Simulation summary

- Mn₂B₃ (space group Cmcm, no. 63), FM: DFT (PBEsol) polycrystalline longitudinal sound velocity 9.247 km s⁻¹, transverse elastic wave velocity in the polycrystal 5.460 km s⁻¹, Debye characteristic temperature from elastic data 916.5 K
- Ni4Cu5Ru3 (space group P3m1): DFT (r2SCAN) ρ 9.901 g cm⁻³, mean nearest-neighbor separation 2.485 Å, a-axis lattice constant 4.077 Å, lattice parameter c 9.971 Å, average Ru-site bond length (8 nearest neighbors) 2.495 Å
- UNI (space group P4/nmm, no. 129): rVV10 magnetic moment 0.67 μ_B/atom
- Cd₃Mg₃Se₄Te₂ (space group P3m1, no. 156): DFT (PBEsol) electron band mass 0.11 m₀
- Ga₈Ni₃CoCa₄ (space group Cm, no. 8), using the Ba₄CoNi₃Ga₈ cell parameters: HSEsol electronic density of states near the Fermi level (within about 0.4 eV) 0.475 states/eV per atom
- MgMnNb₆ (space group Pm-3, no. 200), uniaxial strain ε = -0.8% along [111]: MACE-MPA-0 (machine-learned potential) energy relative to the unstrained structure 0.473 meV/atom, tension-positive uniaxial stress -1.054 GPa
- K₂BaGeSSe₃ (space group P1, no. 1): hybrid DFT (HSE06) calculated electronic band gap 3.05 eV
- NiAs-type NbS (space group P6₃/mmc, no. 194), at 2.5 GPa: HSE12s calculated electronic band gap 0.00 eV
- In₅N₂As₂Sb (space group Cm, no. 8): DFT (r2SCAN) a-axis lattice constant 13.39 Å, b 4.045 Å, lattice parameter c 10.01 Å, ρ 6.199 g cm⁻³, mean nearest-neighbor separation 2.381 Å, conventional unit cell angle β 120.3 degrees
- C₈H₆N₂O₂Te₄ (space group P-1, no. 2), (010) biaxial strain, ε = -2%: HSE06+D3(BJ) energy relative to the unstrained structure 0.509 meV/atom, average in-plane stress (tensile positive) -0.490 GPa
- Ni₂PtRu₆ (space group P-3m1, no. 164), at 6 GPa: TASK electronic density of states near the Fermi level (within about 0.2 eV) 1.149 states/eV per atom
- WMg₂O₅ (space group Cmcm, no. 63): PET-OMat-S (machine-learned potential) mean atomic volume 12.6 Å³/atom